Calculated properties

1. PH2(tBu) adsorbed on α-cristobalite SiO2(101) with 4.9 single silanols per nm², non-dissociative adsorption, θ = 0.61 nm⁻²: rev-vdW-DF2//r2SCAN+rVV10 (remark: the same calculation in r2SCAN+rVV10 missed its lab check) adsorption energy, defined as E(adsorbate/surface) − E(surface) − E(free adsorbate) -0.56 eV